Calculated properties

PBEsol gives a Cu_Fe center (next to 4 Co, 4 Fe, 2 Ni and 2 Pt) in orthorhombic Fe4CoPtNi2 (space group Pmm2, no. 25) (1 of 16 replaced) (remark: doubtful: it relaxed to a cell whose proportions differ from the given one's by over 8%) a substitution energy of 0.22 eV. SG4 gives a neutral Ru_Cu center in tetragonal Hf3RuCu2 (space group P4/mmm, no. 123) (pure-element reservoirs, 24-atom supercell) (remark: doubtful: it includes the strain energy of another functional's geometry) a formation energy E_f of -1.40 eV. HSE06 predicts that a neutral Cl_Br center in monoclinic Tl2WCl4Br2 (space group C2/m, no. 12) (pure-element reservoirs, 36-atom supercell) (remark: doubtful: it includes the strain energy of another functional's geometry) has a formation energy E_f of -1.21 eV. HSE06 predicts that orthorhombic Mg4Pd9AuP4 (space group Cmmm, no. 65) (intermediate pair) has an electronic DOS in a window of about ±0.4 eV centered on the Fermi energy of 0.182 states/eV per atom. TM predicts that a Pb_In center (12-fold site) in hexagonal BaPt4In6 (space group P-6m2, no. 187) (1 of 18 replaced) (remark: doubtful: it includes the strain energy of another functional's geometry) has a substitution energy of 0.58 eV. PET-OMat-S (machine-learned potential) predicts that a neutral Ni-on-Sn antisite (6-fold site) in CuNi3Sn2Sb (space group Cm) (35-atom cell, from the pure elements) has a formation energy E_f of 1.54 eV. optB88-vdW predicts that alpha-As2Te3 (space group C2/m) has a calculated widest band gap in the vicinity of the Fermi level of 0.487 eV and a calculated occupied-unoccupied gap of 0.487 eV. Experimentally, it has a band gap of 1.0 eV (monoclinic, 0 K). PBEsol predicts that a neutral H_i center in tetragonal Ag6ZnGa (space group P4/mmm, no. 123) (pure-element reservoirs, 32-atom supercell) has a formation energy E_f of 0.66 eV. PET-OMAD-S (machine-learned potential) predicts that P substituting for S in AgBiSBr2 (space group Cmcm) (1 in 6) (remark: doubtful: it includes the strain energy of another functional's geometry) has a substitution energy of 1.22 eV. optB88-vdW predicts that the (10-11) surface of Sn4SbP2 (space group R-3m) (7.0 Å film) has a work function φ of 4.57 eV. B1WC predicts that orthorhombic SrI2 (space group Pbca, no. 61) has a calculated widest band gap in the vicinity of the Fermi level of 4.799 eV and a calculated occupied-unoccupied gap of 4.799 eV. HSEsol gives the (100) orthorhombic ordered Rb0.5Li0.5Cl surface (space group Cmcm, no. 63) (6.1 Å slab) a VBM depth below vacuum of 7.01 eV. r2SCAN predicts that a N_O center (site 4 of 4) in orthorhombic Mg3Zn4O7 (space group Imm2, no. 44) (1 of 14 replaced) has a lattice parameter a of 3.209 Å, a unit cell dimension b of 22.62 Å, a unit-cell edge length c of 4.587 Å, an average of the 4 shortest interatomic distances from the doping site of 2.011 Å and a ΔV/V (per-atom volumes) of 0.717 %. N12 predicts that Al substituting for Ga in LiZn2GaSe4 (space group I-42m) (1 in 4) (remark: doubtful: it includes the strain energy of another functional's geometry) has a substitution energy of -0.36 eV. BEEF-vdW gives monoclinic Zn3CdHg2O6 (space group Cm, no. 8) a ΔE_f of -0.90 eV/atom. PBEsol gives a (110) film of FrTlCl3 (about 8 Å thick) a lattice parameter a of 7.826 Å, a unit cell dimension b of 11.07 Å, a ⟨d_NN⟩ of 2.803 Å and a thickness excluding van der Waals radii of 6.741 Å.